{"formula": "triclinic Na7NbSiSe8", "sg": "P1", "xc": "hybrid DFT (HSE06)", "calculated bandgap [eV]": 2.56}
{"formula": "triclinic Hg2Ni3F15", "sg": "P1", "xc": "r2SCAN+U", "remark": "the magnetic order is undecided", "largest atomic magnetic moment [Bohr magnetons]": 1.02, "magnetic polarization J [T]": 0.05, "energy gain of the FM state over the most stable alternative spin configuration [meV per magnetic atom]": 0.0}
{"formula": "rhombohedral YInS2", "sg": "R-3m", "xc": "hybrid DFT (HSE06)", "calculated bandgap [eV]": 1.51}
{"formula": "triclinic CeY2ScO6", "sg": "P-1", "xc": "r2SCAN+U", "E_form [eV per atom]": -3.90}
{"formula": "tetragonal La2Ni5C3", "sg": "P4/mbm", "xc": "DFT (r2SCAN)", "D_calc [g/cm^3]": 7.32, "signed distance to the hull of all other phases (positive above) [meV per atom]": -45, "cohesive energy per atom [eV per atom]": 5.72, "density of states at the Fermi level [per eV per atom]": 0.23}
{"formula": "triclinic CdSi2As2", "sg": "P1", "xc": "DFT (r2SCAN)", "net spin moment [μB per atom]": 0.00}
{"formula": "trigonal RbBiCd2Se4", "sg": "P-3m1", "xc": "DFT (r2SCAN)", "E_form [eV per atom]": -0.80}
{"formula": "rhombohedral NaScTe2", "sg": "R-3m", "xc": "DFT (PBE)", "E_form [eV per atom]": -1.20}
{"formula": "orthorhombic NdSeCl", "sg": "Pnma", "xc": "DFT (PBE)", "D_calc [g/cm^3]": 5.86, "signed distance to the hull of all other phases (positive above) [meV per atom]": 31}
{"formula": "hexagonal MnNiIr2", "sg": "P-6m2", "xc": "DFT (r2SCAN)", "atomic volume [Å³/atom]": 13.2}
{"formula": "Ni3Pb2Bi2", "sg": "R-3m", "xc": "DFT (r2SCAN)", "D_calc [g/cm^3]": 10.36, "signed distance to the hull of all other phases (positive above) [meV per atom]": 173, "cohesive energy per atom [eV per atom]": 3.28, "density of states at the Fermi level [per eV per atom]": 0.57}
{"formula": "tetragonal La2Cr3Au9", "sg": "P-4m2", "xc": "DFT (PBE)", "net spin moment [μB per atom]": 0.29}
{"formula": "orthorhombic Rb2PtO2", "sg": "Immm", "case": "NM calculation", "xc": "DFT (r2SCAN)", "bulk modulus K [GPa]": 60}
{"formula": "cubic Ba2LaMoO6", "sg": "Fm-3m", "xc": "DFT (PBE)", "net spin moment [μB per atom]": 0.00}
{"formula": "Li2NiCoO4", "sg": "P2/m", "xc": "DFT (r2SCAN)", "E_form [eV per atom]": -1.65}
{"formula": "orthorhombic Ca2AgO3", "sg": "Immm", "xc": "DFT (r2SCAN)", "D_calc [g/cm^3]": 4.78, "signed distance to the hull of all other phases (positive above) [meV per atom]": 96, "cohesive energy per atom [eV per atom]": 4.73, "density of states at the Fermi level [per eV per atom]": 0.10}